Q: What does LAK give for WMo2IrO8 [P2/m] (remark: doubtful: it includes the strain energy of another functional's geometry)?
A: The formation energy is -1.82 eV/atom.

Task: estimate the r2SCAN+SOC result for Al₂W₂O₇ [C2/m, No. 12] (P = 10 GPa).
Answer: volume per atom 10.3 Å^3/atom

Q: What does HLE17 give for CrCo₈ [I4/mmm, No. 139]?
A: The average DOS within approximately ±0.2 eV of the Fermi level is 0.725 states/eV per atom, the degree of spin polarisation around E_F is -34.39 % and the largest on-site spin moment is 3.256 μB.

Task: estimate the MACE-MPA-0 (machine-learned potential) result for CuIn₂AsSe₂ [I4̄m2, No. 119].
Answer: volume per atom 26.9 Å^3/atom

Q: What does r2SCAN-L give for YFe₂Al₂ [I4/mmm, No. 139] (alternating spin-up and spin-down (110) planes) (remark: doubtful: it includes the strain energy of another functional's geometry)?
A: The ΔE relative to the FM-initialized calculation is -15.77 meV per Fe atom.

Task: estimate the HSE06 result for CuAl₃As₂Te₂ [P4̄m2, No. 115].
Answer: formation energy -0.56 eV/atom

Q: What does rev-vdW-DF2 give for CuNCO [P2₁/m, No. 11] (remark: doubtful: it relaxed to a cell whose proportions differ from the given one's by over 8%)?
A: The conduction-band effective mass is 1.21 m_0.

Q: What does PET-MAD-S 1.6 (machine-learned potential) give for Sr₂IrPtGa₄ [Amm2, No. 38] (+1.5% (001) biaxial strain, out-of-plane dimension fixed)?
A: The strain energy is 5.202 meV/atom and the average in-plane stress (σ_xx + σ_yy)/2 (tensile > 0) is 2.504 GPa.

Q: What does HSE06 give for C₄H₁₀Cl₂N₁₀Zn [C2/c, No. 15] (P = 16 GPa) (remark: doubtful)?
A: The hole effective mass (harmonic mean over directions) is 2.284 m_0.

Task: estimate the PBEsol+SOC result for NbMn₂Te₆ [C2/m, No. 12].
Answer: calculated band gap 0.00 eV

Task: estimate the r2SCAN result for Ba₄Co₄SiGe₃ [I4mm, No. 107] ((001) in-plane biaxial strain of +0.5%).
Answer: ε_zz (z normal to the (001) plane) -0.417 %

In the lab, Mg2V2O7 (triclinic, P-1) shows a formation enthalpy of -2835.9 kJ/mol (298 K).
Q: What does HSE06 give for Mg₂V₂O₇ [C2/m, No. 12]?
A: The formation energy is -2.67 eV/atom.

Q: What does MACE-MPA-0+D3(BJ) (machine-learned potential) give for LaCr₂AlO₆ [R3, No. 146] (remark: not the ground state)?
A: The Hill shear modulus is 80.34 GPa, the Hill Young's modulus E_H is 211.9 GPa, the elastic constant C11 is 322.4 GPa, the elastic constant C12 is 154.2 GPa, the elastic constant C13 is 126.0 GPa and the elastic constant C33 is 300.8 GPa.

Q: What does HSE06 give for In2SnBr2I4 [C2/m]?
A: The formation energy is -0.61 eV/atom.

Q: What does HSE06+D3 give for CO2-III [Cmce] (+1.2% uniaxial strain along [100])?
A: The calculated lowest direct bandgap is 8.739 eV and the hole effective mass (harmonic mean over directions) is 3.088 m_0.

Q: What does optB88-vdW give for LiAgIn₂Se₄ [Ama2, No. 40]?
A: The calculated band gap is 0.00 eV.